Computed values

Formula; System; Theory; Remark; Isotropic ¹¹⁵In hyperfine coupling [MHz]; Principal ¹¹⁵In hyperfine value (smallest in size) [MHz]; Principal ¹¹⁵In hyperfine value (middle in size) [MHz]; Principal ¹¹⁵In hyperfine value (largest in size) [MHz]
a-InGaZnO4 at a low density of 5.24 g/cm³; "In atom (neighbours O at 2.07, 2.11, 2.16, 2.16 and 2.21 Å; nearest metal Ga at 2.99 Å; 7.29 Å from the defect) at an O vacancy holding one H (charge 0; as H on metal; the missing O was bonded to 1 In, 1 Ga and 1 Zn; nearest metals Ga at 1.7 Å, Zn at 1.9 Å, Zn at 2.9 Å, In at 3.1 Å and In at 3.6 Å)"; r2SCAN; "not checked against measurements; a learned potential made the glass; it may ionize in a larger cell; this method's Ga and In couplings were 30 to 70% too small in two measured radicals; the isotropic part lacks core polarization"; 153; 152; 153; 154